Computed values

With r²SCAN+rVV10, we obtain for a C atom (in C4H12NO3Si; bonded to 3 H and N; one of 2 alike) of the adsorbed product of the step O-SiMe2(NMe2)* + O3 → O-SiMe(NMe2)(CH2-OOOH)* (earlier: SiMe2(NMe2)2 binds at O-H and loses NMe2 as HNMe2) on α-cristobalite SiO<sub>2</sub>(101) with 4.9 Q³ silanols/nm² (coverage 0.61 × 10¹⁴ cm⁻²) (remark: the product may have lower forms) a shortest bond length C-H of 1.09 Å, a longest bond length C-H of 1.10 Å, a bond length C-N of 1.47 Å and a height above the adsorbate-free surface's top heavy atom of 1.6 Å. With r²SCAN+rVV10, we obtain for a C atom (in C2H6N; bonded to 3 H and N; one of 2 alike) of reacted Sn(NMe2)4 (split into C6H18N3Sn (on Ru) and C2H6N (on Ru)) on clean Ru(0001) (coverage 0.99 × 10¹⁴ cm⁻²) (remark: other products may be lower) a shortest bond length C-H of 1.10 Å, a longest bond length C-H of 1.11 Å, a bond length C-N of 1.46 Å and a height above the adsorbate-free surface's top heavy atom of 2.7 Å. Calculations on a C atom (bonded to 2 H, N and C) of intact adsorbed (3-aminopropyl)triethoxysilane on surface-hydroxylated m-HfO<sub>2</sub>(-111) (2.3 OH_t and 2.3 OH_br per nm²) (coverage 0.76 × 10¹⁴ cm⁻²) with r²SCAN+rVV10 (remark: partly dissociated, with a bond stretched by over 18%; a bond of the surface opens) yield a shortest bond length C-H of 1.09 Å, a longest bond length C-H of 1.10 Å, a bond length C-N of 1.48 Å, a bond length C-C of 1.53 Å and a height above the adsorbate-free surface's top heavy atom of 1.7 Å.